First-principles data

formula, system, theory, shortest bond length Al-Ru [Å], longest bond length Al-Ru [Å], shortest bond length Al-Al [Å], longest bond length Al-Al [Å], bond length Al-C (to the adsorbate) [Å]
clean (110) surface of RuAl, "surface Al atom (bonded to 6 Ru and 3 Al, and to C of the adsorbate; 0.1 Å below the adsorbate-free surface's top heavy atom) beside intact adsorbed phenol, coverage 1.00 per nm²", r2SCAN+rVV10, 2.46, 2.65, 2.83, 2.96, 2.33